crystal  symmetry  system  theory  remark  result
cubic ordered CoAl<sub>0.75</sub>Ga<sub>1.25</sub>  P-43m, cubic  -  LDA (VWN)  doubtful: it includes the strain energy of another functional's geometry  energy of mixing ΔE<sub>mix</sub> (reference states: CoAl<sub>2</sub> and CoGa<sub>2</sub>, both in space group Fm-3m) -12.45 meV atom⁻¹
tetragonal HfTe<sub>4</sub>  P4/mcc, tetragonal  -  PET-OMat-S (machine-learned potential)  without LO-TO splitting  maximum zone-center phonon frequency (no LO-TO splitting) 165 cm⁻¹
rhombohedral NiCdF<sub>6</sub>  R-3, rhombohedral  -  r²SCAN  -  strong-absorption onset (α = 10 μm⁻¹) 2.310 eV; n at 193 nm 0.671; imaginary part of the refractive index at 193 nm 0.357
ScRhCuSi2  I-4m2  neutral Si-on-Cu antisite, 25-atom cell  vdW-DF-C09  -  DOS near E<sub>F</sub> (about ±0.4 eV) 0.496 states/eV per atom
Ta4MoC4  I4/m  -  PET-OMAD-S (machine-learned potential)  -  ΔE<sub>f</sub> -0.63 eV per atom
MgTaIr2  P4/mmm  -  HSE  -  DOS near E<sub>F</sub> (about ±0.4 eV) 0.392 states/eV per atom
(100)-oriented orthorhombic ordered Ga<sub>0.4</sub>Al<sub>0.6</sub>As<sub>0.6</sub>Sb<sub>0.4</sub> surface  Imm2, orthorhombic  d<sub>slab</sub> = 6.2 Å  r2SCAN+SOC  doubtful: it includes the strain energy of another functional's geometry  surface energy σ 0.74 J/m^2
(100)-oriented monoclinic Sc<sub>5</sub>SnTe<sub>5</sub> surface  C2/m, monoclinic  d<sub>slab</sub> = 6.1 Å  r2SCAN+SOC  doubtful: it includes the strain energy of another functional's geometry  surface energy σ 1.08 J/m^2